4H-SiC, F substitutional on C, 4H, C(h) site, q = -1, F off-center, no phonon–carrier scattering, defect density 1e20 cm⁻³, orientational average by r2SCAN + T-matrix and Boltzmann transport (remark: this method missed its lab check on dopants that give free carriers; the defect's scattering is probably a little low) => reduction in lattice thermal conductivity at room temperature 61 %, increase in thermal resistivity at room temperature 3.7 m K/kW